Compound, Space group, Method, Lightness (L*), CIELAB red-green coordinate a*, b* coordinate in CIELAB colour space, Colour coordinate C* (CIELAB)
lanthanum aluminum silicide (La2Al3Si), Pmm2, r2SCAN, 74, 4, 2, 4
intermetallic LaTi2Al20, Fd-3m, r2SCAN, 87, 0.00, 4, 4
intermetallic Ru2HfAl, P4/mmm, r2SCAN, 73, -2, -4, 4
Sc4Sb2AsTe, P2/m, r2SCAN, 68, 1, -4, 4
lanthanum gallium nitride (La4Ga2N), I4/mmm, r2SCAN, 75, 2, 0.00, 2
calcium platinum phosphide (Ca2Pt4P3), I-4m2, r2SCAN, 72, 2, 7, 8
intermetallic Ga3Al7, C2/m, r2SCAN, 97, 0.00, -1, 1
niobium nickel silicide (NbNi9Si2), P4/mmm, r2SCAN, 83, 0.00, 3, 3
scandium magnesium titanium nitride (ScMgTi2N), P4/mmm, r2SCAN, 76, 1, 4, 4
TiTaMnRh, P4mm, r2SCAN, 77, 0.00, -3, 4
intermetallic Ni5Pt, Cmmm, r2SCAN, 87, -2, 3, 3
silver gold telluride (Ag4AuTe5), I4/m, r2SCAN+rVV10, 78, 20, 37, 42
intermetallic Sc3NiPd2Ga3, P-62m, r2SCAN, 79, -1, 7, 7
intermetallic Ca3Pd, Cmcm, r2SCAN, 85, -3, 15, 15
lanthanum palladium zinc arsenide (La2Pd4ZnAs3), P-4m2, r2SCAN, 71, 5, 1, 5
intermetallic Mg2IrPd, Fm-3m, r2SCAN, 84, 2, 3, 3
Pd7In, I4/mmm, r2SCAN, 84, 1, 3, 3
barium platinum gallium arsenide (Ba2Pt6GaAs), R-3m, r2SCAN, 75, 1, -1, 1
cesium rhodium iridium antimonide (CsRhIrSb2), I-4m2, r2SCAN+rVV10, 72, -4, 6, 7
zirconium aluminum carbide (Zr3Al4C6), R-3m, r2SCAN, 59, 4, -5, 6
barium indium gallium germanide (Ba2In4Ga3Ge), P-4m2, r2SCAN, 81, 1, -2, 3
Ag4Zn3Al2, P-1, r2SCAN, 85, 1, -2, 2
intermetallic La6RhZn5, Immm, r2SCAN, 81, -2, -1, 2
hafnium gallium tin nitride (Hf4GaSnN2), P-6m2, r2SCAN, 78, -2, -3, 3
scandium monosilicide, Cmcm, r2SCAN, 72, -2, -1, 2
TiV3C2As2, P3m1, r2SCAN, 78, -1, 12, 13
intermetallic CoRh3Ga2, P4/mmm, r2SCAN, 78, -1, -2, 3
intermetallic CaPdPtIn5, Imm2, r2SCAN, 84, 0.00, 4, 4
intermetallic CoPtAl2, P4/mmm, r2SCAN, 69, 2, -1, 2
zirconium cadmium hydride (Zr3CdH), Pm-3m, r2SCAN, 77, 7, 9, 11
Nb2RhGa3, P63/mmc, r2SCAN, 77, 0.00, -1, 1
barium iridium gallium arsenide (BaIr2GaAs), I4mm, r2SCAN, 71, 2, 1, 2